DFT-LDA predicts that Pd9Sb2Ta (P4/mmm) has a density of states within about 0.4 eV of the Fermi level of 0.541 states/eV per atom.